P + La system (two neutral atoms in free space), state: lowest found, energy reference: free atoms / scalar-relativistic r²SCAN (remark: not checked against measurements; r2SCAN's free La atom has a configuration that isn't the lowest in CCSD(T)) / interaction energy (1 Å apart) 154.3 eV / interaction energy (1.1 Å apart) 105.1 eV / interaction energy (1.2 Å apart) 70.60 eV / interaction energy (1.3 Å apart) 46.37 eV / interaction energy (1.4 Å apart) 29.60 eV / interaction energy (1.5 Å apart) 18.30 eV
the gas-phase reaction HfCp2Cl2 + HOSiH2OSiH2OH → Hf(OSiH2OSiH2OH)Cp2Cl + HCl, path: proton relay through the neighboring OH; second reactant: a molecular model of a pair of neighbouring silanols; surface modeled: silica / ωB97M-V//ωB97X-D3(BJ) (remark: not checked against measurements; the direct proton transfer may be lower) / activation enthalpy at 298 K (from separated reactants, singlet path) 11.0 kJ/mol
elementary step CH<sub>3</sub>NH<sub>2</sub>* + * → CH<sub>2</sub>NH<sub>2</sub>* + H* on Ir(111) / harmonic transition-state theory on optB88-vdW//rev-vdW-DF2 (remark: the same calculation in rev-vdW-DF2 missed its lab check on barriers) / log10 of the forward rate constant in s⁻¹ (200 °C) 3.2 / log10 of the forward rate constant in s⁻¹ (300 °C) 4.8 / log10 of the forward rate constant in s⁻¹ (400 °C) 6.0 / log10 of the backward rate constant in s⁻¹ (300 °C, per site at unit coverages) 3.6 / log10 of the reaction probability per collision from the gas (300 °C) -0.1
aqueous cleavage of the B-N bond of B(OH)2-NHBH2 (a cluster model of boron nitride) by HF with H3O⁺, 3 extra explicit H2O, [preassociated etchant] = 1 M, associative mechanism / LC-ωPBE-D3(BJ)/SMD//B3LYP-D4 (remark: this method missed its lab check; in ωB97M-V/SMD it lies below a neighboring minimum, so is no barrier from that side) / Gibbs energy of the second transition state relative to the separated reactants (H transfer, 25 °C) 32.6 kJ/mol
hydroxylated m-ZrO<sub>2</sub>(-111) with 4.5 bridging OH/nm², tetrakis(dimethylamido)zirconium adsorbed on a full inhibitor layer of (dimethylamino)trimethylsilane (bound by SiMe3(NMe2) + H* → SiC3H9* + C2H7N; 3.0 per nm²), less one molecule per cell,, supercell area 1.33 nm², p<sub>gas</sub> = 10 Pa / transition-state theory on ωB97M-V//r²SCAN+rVV10 (remark: not checked against measurements; with estimated vibrations) / log10 of the equilibrium fractional coverage by the intact molecule, ignoring reactions (250 °C) -5.7
Hf<sub>0.5</sub>Zr<sub>0.5</sub>O<sub>2</sub> (polar orthorhombic Pca2₁) doped with Y on 6.25% of the cation sublattice and charge-balanced by vacancies on 1.56% of O sites, (001) thin film under -1% biaxial strain, one quasirandom Hf<sub>15</sub>Zr<sub>15</sub>Y<sub>2</sub>O<sub>63</sub> supercell / HSE06 on r²SCAN+rVV10 geometries (remark: not checked against measurements) / calculated band gap (counting any defect levels) 4.9 eV
Pd diffusion in bulk fcc Au / RPBE (remark: the same calculation in r2SCAN missed its lab check) / activation energy including any defect formation 1.18 eV
Si(100)-2×1 with the dangling bond of every dimer atom saturated by one Cl, etch step Cl2(g) → Cl (on a further Si) + Cl (on a further Si), with the surface's Si-Si parted (the first reaction of Cl2 near the C-Si back bond of (*Si)2CCl2; once the site has reacted with 1 Cl2; C in place of the reacting Si atom), 1.18 nm² surface cell / HSE06-D3(BJ)//r²SCAN+rVV10 (remark: r2SCAN+rVV10 missed its lab check on barriers; another bond may react more easily; includes the strain of a crowded layer) / activation barrier (from the adsorbed state) 0.83 eV / transition-state energy (relative to the separated reactants) 0.58 eV / reverse barrier 2.22 eV / overall barrier (largest rise from any state to a later one) 0.83 eV
CH3O adsorbed on Si-terminated tetragonal WSi2(112) / RPBE//rev-vdW-DF2 (remark: the same calculation in rev-vdW-DF2 missed its lab check) / formation energy (against CH4(g), H2O(g) and H2(g)) 0.15 eV
low quartz (silicon dioxide), N-for-O substitution, M<sub>tot</sub> = 2 μ_B at q = +1, M<sub>tot</sub> = 1 μ_B at q = 0 / HSE06 (remark: such values missed their lab check) / relaxation energy (charge +1, from the geometry of charge 0) 1.36 eV / Huang Rhys factor (charge +1, from the geometry of charge 0) 27 / effective phonon energy (charge +1, along the +1/0 configuration coordinate) 42 meV / relaxation energy (charge 0, from the geometry of charge +1) 1.60 eV / Huang Rhys factor (charge 0, from the geometry of charge +1) 30 / effective phonon energy (charge 0, along the +1/0 configuration coordinate) 46 meV
amorphous In-Ga-Zn oxide (In:Ga:Zn = 10:1:1), Ga atom (neighbours O at 1.80, 1.87 and 1.90 Å; H at 1.59 Å; nearest metal In at 3.03 Å; 1.59 Å from the defect) at an O vacancy holding one H (charge -1; as H on metal; the missing O was bonded to 2 In and 1 Ga; nearest metals Ga at 2.0 Å, In at 2.7 Å, In at 3.0 Å, In at 3.1 Å and In at 3.4 Å) / HSE06 on r²SCAN geometries (remark: such values missed their lab check; a learned potential made the glass; it may ionize in a larger cell; metals trap two of the electrons, and in HSE06 such forms are almost never as stable as charge +1; includes a lasting rearrangement of the glass) / quadrupole coupling C_Q of ⁷¹Ga -18.7 MHz / field-gradient asymmetry η 0.43
amorphous InGaZnO_x (In/Ga/Zn molar ratio 3/1/2), Zn atom (bonded to 5 O at 1.94 to 2.29 Å), undefected host, quenched structure no. 7 / r2SCAN (remark: such values missed their lab check; a learned potential made the glass) / quadrupole coupling C_Q of ⁶⁷Zn 15.4 MHz / field-gradient asymmetry η 0.71